{"formula": "Ag2NbZr3", "sg": "#123", "case": "at the lattice parameters of Zr3NbPd2", "xc": "r2SCAN-L", "density of states within about 0.2 eV of the Fermi level [states/eV per atom]": 1.148}
{"formula": "WPd3", "sg": "I4/mmm", "case": "-1% uniaxial strain along [110]", "xc": "r2SCAN meta-GGA", "density of states within about 0.2 eV of the Fermi level [states/eV per atom]": 0.600, "mean Fermi velocity [10⁵ m/s]": 4.270, "energy relative to the unstrained cell [meV/atom]": 1.423, "uniaxial stress, positive in tension [GPa]": -3.166}
{"formula": "CuNiPdSi", "sg": "#119", "xc": "DFT-LDA", "density of states within about 0.2 eV of the Fermi level [states/eV per atom]": 0.401, "mean Fermi velocity [10⁵ m/s]": 6.397}
{"formula": "BiHf2Nb", "sg": "#123", "case": "at the lattice parameters of Hf2NbSb", "xc": "r2SCAN meta-GGA", "density of states within about 0.2 eV of the Fermi level [states/eV per atom]": 0.562, "mean Fermi velocity [10⁵ m/s]": 4.791}
{"formula": "ordered Hf0.5Zr1.5Cu", "sg": "#99", "xc": "LDA (VWN)", "density of states within about 0.2 eV of the Fermi level [states/eV per atom]": 0.624}
{"formula": "CdSiSr2", "sg": "#38", "xc": "WC", "density of states within about 0.2 eV of the Fermi level [states/eV per atom]": 0.697, "mean Fermi velocity [10⁵ m/s]": 2.364}
{"formula": "Cu2InMg3", "sg": "#123", "case": "-1.5% (001) biaxial strain", "xc": "MS0", "density of states within about 0.2 eV of the Fermi level [states/eV per atom]": 0.290}
{"formula": "AuBaGe2In", "sg": "#119", "xc": "SCAN+rVV10", "density of states within about 0.2 eV of the Fermi level [states/eV per atom]": 0.228}
{"formula": "BaO6Rh2", "sg": "#162", "xc": "rev-vdW-DF2", "density of states within about 0.2 eV of the Fermi level [states/eV per atom]": 0.696}
{"formula": "N3Ta2W", "sg": "#8", "xc": "r2SCAN+SOC", "density of states within about 0.2 eV of the Fermi level [states/eV per atom]": 0.300}
{"formula": "S4Se2Ti3", "sg": "#156", "case": "at the lattice parameters of Ge3S4Se2", "xc": "r2SCAN meta-GGA", "density of states within about 0.2 eV of the Fermi level [states/eV per atom]": 0.169}
{"formula": "TiCoIrAl", "sg": "Pmmm", "case": "on the lattice of TiCoNiAl", "xc": "DFT-LDA", "density of states within about 0.2 eV of the Fermi level [states/eV per atom]": 0.739, "mean Fermi velocity [10⁵ m/s]": 3.231, "largest spin moment on one atom [μB]": 0.025}